Calculations on the complex formed by a Mg atom occupying a Ga lattice site and a Ge atom occupying a Ga lattice site (Mg_Ga–Ge_Ga) in gallium mononitride (charge 0, C1 symmetry, local vibrational mode: the 3rd highest of 4, in a phonon gap) with DFT (r2SCAN) yield an angle of the mode eigenvector to the crystallographic c axis at the defect's magnesium atom of 57 degrees.